We ran r²SCAN on double perovskite RhZnLa2O6 and found that its field gradient Vzz (La) is -10.0 ×10²¹ V/m², its field gradient's asymmetry (La) is 0.61, its quadrupole coupling size (La) is 49.8 MHz, its highest NQR line (La) is 10.3 MHz, its field gradient Vzz (Zn) is 1.43 ×10²¹ V/m² and its field gradient's asymmetry (Zn) is 0.74.